| Compound | Symmetry | Case | Functional | Remark | Result |
|---|---|---|---|---|---|
| AuB$_{2}$C$_{2}$Li | P-3m1, no. 164 | - | SevenNet-l3i5 (machine-learned potential) | - | compression modulus 113 GPa |
| Ca$_{3}$Se$_{4}$Zn | Pm-3m, no. 221 | - | PBEsol | - | compression modulus 55 GPa |
| S | P3221 | +1.5% biaxial strain in the (0001) plane, other dimensions held | r2SCAN+D3(BJ) | - | m$_{h}$* (harmonic average over directions) 1.508 mₑ; energy relative to the unstrained structure 0.533 meV atom⁻¹; average in-plane stress (σ$_{xx}$ + σ$_{yy}$)/2 (tensile > 0) 0.352 GPa |
| osbornite (titanium nitride) | - | +1.5% shear deformation between [001] and [110] | PBE | - | electronic density of states near the Fermi level (within about 0.2 eV) 0.426 states/eV per atom; average v$_{F}$ 6.967 10⁵ m/s; energy relative to the unstrained structure 1.099 meV atom⁻¹; shear stress σ$_{s}$ 2.461 GPa |
| AsBi$_{2}$Cl$_{2}$Cu$_{2}$N | R3m, no. 160 | under an applied pressure of 1.5 GPa | rVV10 | - | cell volume per atom 20.2 Å^3/atom |
| Cu2HgSiSe4 | I-4 | -0.8% biaxial strain in the (001) plane | PBE | - | energy relative to the unstrained structure 0.659 meV atom⁻¹ |
| CSiTaW | C2/m, no. 12 | - | MACE-MPA-0 (machine-learned potential) | - | cell volume per atom 12.9 Å^3/atom |
| BaCaTi$_2$O$_6$ | P4/mmm | biaxially strained by -2.4% in the (110) plane | rigid-ion Morse (force field) | - | energy relative to the unstrained structure 16.31 meV atom⁻¹; average in-plane stress (σ$_{xx}$ + σ$_{yy}$)/2 (tensile > 0) -9.312 GPa |
| WMoSeSTe2 | P3m1 | -0.8% uniaxial strain along [11-20] | LDA | doubtful | electron effective mass m* 0.54 mₑ |
| Ge$_{3}$Ni$_{4}$Si | Pmn2$_{1}$, no. 31 | +3% strain along [001], no Poisson relaxation | r2SCAN | doubtful | energy relative to the unstrained structure 6.981 meV atom⁻¹ |
| Al$_{6}$N$_{5}$P | P3m1, no. 156 | - | r2SCAN | - | electronic density of states near the Fermi level (within about 0.4 eV) 0.057 states/eV per atom |
| LiCrRu2 | Fm-3m | - | PBEsol | - | single-crystal elastic constant C44 91.31 GPa; VRH Poisson's ratio 0.336; polycrystalline longitudinal sound velocity 6.199 km/s; transverse acoustic velocity v$_{T}$ in polycrystalline form 3.083 km/s; Debye temperature from elastic constants 449.5 K |
| Na4IrO4 | I4/m | - | r2SCAN | - | electronic density of states near the Fermi level (within about 0.2 eV) 1.219 states/eV per atom; spin polarisation of the electronic states near the Fermi level 12.56 %; largest single-site spin moment (m$_{max}$) 0.351 Bohr magnetons |
| Co$_{3}$Cu$_{4}$Ni | C2, no. 5 | (100)-plane biaxial strain: -1% | MACE-MPA-0 (machine-learned potential) | - | cell volume per atom 11.3 Å^3/atom |
| GaNW$_{3}$ | Pm-3m, no. 221 | -1.2% strain applied along the [001] axis | PBEsol | - | cell volume per atom 13.5 Å^3/atom |
| Co$_{3}$PtS$_{2}$Sn | R-3m, no. 166 | - | MACE-MPA-0 (machine-learned potential) | - | formation energy from the elements -0.12 eV per atom |